{"compound": "GaSc3N", "space_group": "Pm-3m, cubic", "system": "neutral point defect Ga_N, supercell of 35 atoms", "method": "DFT-HSE06", "density of states within about 0.4 eV of the Fermi level [states/eV per atom]": 0.309}